Simulation summary

A (11$\bar{2}$0) slab of gray arsenic (film thickness 5.7 Å) was studied in DFT-PBE, where its mean distance to the nearest neighbour equals 2.390 Å, its distance between the film's outermost nuclei equals 3.525 Å and its shortest distance between two atoms equals 2.291 Å.
Within DFT-PBEsol, a (100) slab of orthorhombic In$_{2}$AlP$_{2}$Sb (Imm2) (film thickness 6.3 Å) is found to have a mean distance to the nearest neighbour of 2.507 Å, a distance between the film's outermost nuclei of 5.078 Å and a shortest distance between two atoms of 2.356 Å.
Within DFT-PBEsol, the (11-20) surface of theta-TaN (P-6m2) (10.2 Å film) is found to have a mean distance to the nearest neighbour of 2.154 Å, a distance between the film's outermost nuclei of 8.602 Å and a shortest distance between two atoms of 2.048 Å.
Within DFT-PBEsol, a (110) slab of tetragonal intermetallic RhAl$_{3}$ (P4/mmm) (film thickness 8.0 Å) is found to have a mean distance to the nearest neighbour of 2.599 Å, a distance between the film's outermost nuclei of 6.203 Å and a shortest distance between two atoms of 2.514 Å.
Within DFT-PBEsol, a (111) slab of cuprite (dicopper oxide) (film thickness 9.8 Å) is found to have a mean distance to the nearest neighbour of 1.828 Å, a distance between the film's outermost nuclei of 8.668 Å and a shortest distance between two atoms of 1.806 Å.
A (111) slab of cubic intermetallic Ni$_{3}$Ga (Pm$\bar{3}$m) (film thickness 6.2 Å) was studied in DFT-PBE, where its mean distance to the nearest neighbour equals 2.490 Å, its distance between the film's outermost nuclei equals 4.303 Å and its shortest distance between two atoms equals 2.479 Å.
A (11$\bar{2}$0) slab of trigonal InAlPAs (P3m1) (film thickness 4.1 Å) was studied in DFT-PBEsol, where its mean distance to the nearest neighbour equals 2.382 Å, its distance between the film's outermost nuclei equals 2.515 Å and its shortest distance between two atoms equals 2.320 Å.
Within PBE+D3(BJ), a two-dimensional (2D) nanosheet of monoclinic Bi$_{2}$Sb$_{2}$S$_{3}$Te$_{2}$Se (Cm) (number of layers: 1) is found to have a mean distance to the nearest neighbour of 2.689 Å, a height between the outermost atoms of 7.035 Å, a lattice constant a of 4.006 Å and a lattice constant b of 14.45 Å.
A (110) slab of half-Heusler ZrPdSn (film thickness 4.5 Å) was studied in DFT-PBEsol, where its mean distance to the nearest neighbour equals 2.616 Å, its distance between the film's outermost nuclei equals 2.494 Å and its shortest distance between two atoms equals 2.528 Å.
A (11$\bar{2}$0) slab of trigonal gallium aluminum nitride GaAl$_{3}$N$_{4}$ (P3m1) (film thickness 6.3 Å) was studied in DFT-PBEsol, where its mean distance to the nearest neighbour equals 1.833 Å, its distance between the film's outermost nuclei equals 4.833 Å and its shortest distance between two atoms equals 1.786 Å.
monoclinic intermetallic TlGaAl$_{2}$ (P2/m) was studied in DFT-PBEsol (remark: doubtful), where its mean distance to the nearest neighbour equals 3.001 Å.
Within DFT-PBE, the (100) surface of PdNiGe2 (Pmn21) (14.3 Å film) is found to have a mean distance to the nearest neighbour of 2.414 Å, a distance between the film's outermost nuclei of 12.41 Å and a shortest distance between two atoms of 2.308 Å.